Simulation summary

We ran PBEsol on a neutral rubidium monovacancy (V$_{\mathrm{Rb}}$) in Rb$_{2}$MoAgCl$_{6}$ (#225) (cell size N$_{atoms}$ = 30) (remark: doubtful) and found that its net spin magnetisation per cell is 7.997 μB. When a neutral bromine monovacancy (V$_{\mathrm{Br}}$) in CsCaBr$_{3}$ (#194) (cell size N$_{atoms}$ = 30) is calculated with r²SCAN, the net spin magnetisation per cell is 1 μB and the largest atomic spin magnetic moment is 0.076 μB. We ran PBEsol on a neutral nitrogen monovacancy (V$_{\mathrm{N}}$) (site 6 of 8) in GeSi$_{5}$N$_{8}$ (#6) (cell size N$_{atoms}$ = 28) (remark: doubtful) and found that its net spin magnetisation per cell is 0.413 μB and its largest atomic spin magnetic moment is 0.049 μB. We ran PBEsol on a neutral yttrium monovacancy (V$_{\mathrm{Y}}$) in Y$_{2}$O$_{3}$ (#191) (cell size N$_{atoms}$ = 30) and found that its net spin magnetisation per cell is 2.986 μB and its largest atomic spin magnetic moment is 0.167 μB.